At the DD-PBE0 on HSE06 geometries level, vanadium (V, which isn't a vacancy) on Si's site next to interstitial F in 4H-SiC [P63mc] (4H polytype, charge -2, spin 1, on the hexagonal site of Si, about Cs symmetry) shows an integrated spin density summed over all C sites of 0.01 electrons, an integrated spin density summed over all F sites of 0.04 electrons, an integrated spin density summed over all Si sites of 0.14 electrons and an integrated spin density summed over all V sites of 1.82 electrons.